DFT results

Q: What does PBEsol on HSE06 geometries give for an Y_Hf-C_O pair in polar orthorhombic hafnium oxide (space group Pca21, no. 29) (charge 0, spin 1/2, on the O site with 4 Hf at a mean 2.18 Å, about C1 symmetry, nucleus: Hf with 6 O at 2.03 to 2.23 Å and 1 C at 2.21 Å, 2.21 Å from the atom with the most spin) (remark: the electron may be partly the host's own)?
A: The ∫(ρ↑ − ρ↓) dV over the atom's Voronoi cell is 0.002 electrons.

Task: estimate the PBEsol on HSE06 geometries result for a P_Si-Cl_C pair in 4H-silicon carbide (4H polytype, charge +1, spin 1/2, on the hexagonal site of C and the hexagonal site of Si, about Cs symmetry, nucleus: Si with 4 C at 1.88 to 1.90 Å, 2.65 Å from the atom with the most spin, mean of 2 alike).
Answer: ∫(ρ↑ − ρ↓) dV over the atom's Voronoi cell 0.045 electrons